Computed values

layer-ordered wurtzite AlN with all dopants in every second basal plane (Mg on 25% and Hf on 25% of all cation sites), Al24Mg12Hf12N48 supercell, zero stress | r2SCAN+rVV10 (remark: not checked against measurements) | cell length a 3.293 Å | lattice parameter c 5.139 Å
Sc-substituted wurtzite GaN (41.7% cation-site substitution), no applied stress, one SQS realization with cell contents Ga28Sc20N48 | r2SCAN | cell length a 3.337 Å | lattice parameter c 5.203 Å